Computed values

formula	symmetry	case	method	remark	result
delta′-niobium nitride	-	free holes	r²SCAN + SOC	The undoped crystal's own electrons and holes change the coefficient by 10 μV/K or more up to 10²¹ per cm³ at 300 K, up to 10²¹ at 600 K and up to 10²¹ at 900 K, and the second set's often at heavier doping and lower temperature too. Those values hang on the overlap, and on giving electrons and holes the same relaxation time. r2SCAN can close a real gap. HSE06 gives these bands no gap	S at carrier concentration 1e+18 cm⁻³ and T = 900 K 17 μV/K; S at carrier concentration 1e+19 cm⁻³ and T = 900 K 17 μV/K; S at carrier concentration 1e+20 cm⁻³ and T = 900 K 18 μV/K; S at carrier concentration 1e+21 cm⁻³ and T = 900 K 20 μV/K
LiNb$_{3}$O$_{8}$ (lithium triniobate)	Cmcm, no. 63	free holes	r²SCAN + SOC	The holes are so heavy that they may hop rather than move in bands, which the calculation assumes	S at carrier concentration 1e+18 cm⁻³ and T = 900 K 822 μV/K; S at carrier concentration 1e+19 cm⁻³ and T = 900 K 624 μV/K; S at carrier concentration 1e+20 cm⁻³ and T = 900 K 425 μV/K; S at carrier concentration 1e+21 cm⁻³ and T = 900 K 226 μV/K
Li4Ca3Si2N6	C2/m	holes	HSE06 + SOC	-	S at carrier concentration 1e+18 cm⁻³ and T = 900 K 712 μV/K; S at carrier concentration 1e+19 cm⁻³ and T = 900 K 514 μV/K; S at carrier concentration 1e+20 cm⁻³ and T = 900 K 317 μV/K; S at carrier concentration 1e+21 cm⁻³ and T = 900 K 130 μV/K
F$_{2}$Sr$_{2}$Te	I4/mmm, no. 139	free holes	r²SCAN + SOC	-	S at carrier concentration 1e+18 cm⁻³ and T = 900 K 779 μV/K; S at carrier concentration 1e+19 cm⁻³ and T = 900 K 581 μV/K; S at carrier concentration 1e+20 cm⁻³ and T = 900 K 382 μV/K; S at carrier concentration 1e+21 cm⁻³ and T = 900 K 184 μV/K
CsSnF$_{3}$ (cesium tin fluoride)	Pnma, no. 62	negative charge carriers (e⁻)	HSE06 + SOC	-	S at carrier concentration 1e+18 cm⁻³ and T = 900 K -739 μV/K; S at carrier concentration 1e+19 cm⁻³ and T = 900 K -541 μV/K; S at carrier concentration 1e+20 cm⁻³ and T = 900 K -344 μV/K; S at carrier concentration 1e+21 cm⁻³ and T = 900 K -154 μV/K
ordered Mg$_{0.5}$Hg$_{0.5}$S	P-4m2, no. 115	free holes	HSE06 + SOC	-	S at carrier concentration 1e+18 cm⁻³ and T = 900 K 756 μV/K; S at carrier concentration 1e+19 cm⁻³ and T = 900 K 558 μV/K; S at carrier concentration 1e+20 cm⁻³ and T = 900 K 363 μV/K; S at carrier concentration 1e+21 cm⁻³ and T = 900 K 186 μV/K
AsBBa$_{3}$O$_{3}$	P6$_{3}$/mmc, no. 194	negative charge carriers (e⁻)	HSE06 + SOC	-	S at carrier concentration 1e+18 cm⁻³ and T = 900 K -747 μV/K; S at carrier concentration 1e+19 cm⁻³ and T = 900 K -548 μV/K; S at carrier concentration 1e+20 cm⁻³ and T = 900 K -352 μV/K; S at carrier concentration 1e+21 cm⁻³ and T = 900 K -171 μV/K
B$_{6}$Ba$_{3}$Ge$_{2}$O$_{16}$	P-1, no. 2	negative charge carriers (e⁻)	HSE06 + SOC	-	S at carrier concentration 1e+18 cm⁻³ and T = 900 K -576 μV/K; S at carrier concentration 1e+19 cm⁻³ and T = 900 K -378 μV/K; S at carrier concentration 1e+20 cm⁻³ and T = 900 K -190 μV/K; S at carrier concentration 1e+21 cm⁻³ and T = 900 K -48 μV/K
CuBO2	I-42d	holes	HSE06 + SOC	The holes are so heavy that they may hop rather than move in bands, which the calculation assumes	S at carrier concentration 1e+18 cm⁻³ and T = 900 K 921 μV/K; S at carrier concentration 1e+19 cm⁻³ and T = 900 K 723 μV/K; S at carrier concentration 1e+20 cm⁻³ and T = 900 K 524 μV/K; S at carrier concentration 1e+21 cm⁻³ and T = 900 K 326 μV/K
AgBGeO$_{4}$	I-4, no. 82	negative charge carriers (e⁻)	r²SCAN + SOC	-	S at carrier concentration 1e+18 cm⁻³ and T = 900 K -522 μV/K; S at carrier concentration 1e+19 cm⁻³ and T = 900 K -326 μV/K; S at carrier concentration 1e+20 cm⁻³ and T = 900 K -147 μV/K
CdZrF$_{6}$ (cadmium hexafluorozirconate)	Fm-3m, no. 225	negative charge carriers (e⁻)	HSE06 + SOC	-	S at carrier concentration 1e+18 cm⁻³ and T = 900 K -591 μV/K; S at carrier concentration 1e+19 cm⁻³ and T = 900 K -394 μV/K; S at carrier concentration 1e+20 cm⁻³ and T = 900 K -207 μV/K; S at carrier concentration 1e+21 cm⁻³ and T = 900 K -76 μV/K
AuBaLaSe$_{2}$Te	Cmcm, no. 63	negative charge carriers (e⁻)	r²SCAN + SOC	-	S at carrier concentration 1e+18 cm⁻³ and T = 900 K -660 μV/K; S at carrier concentration 1e+19 cm⁻³ and T = 900 K -463 μV/K; S at carrier concentration 1e+20 cm⁻³ and T = 900 K -268 μV/K; S at carrier concentration 1e+21 cm⁻³ and T = 900 K -89 μV/K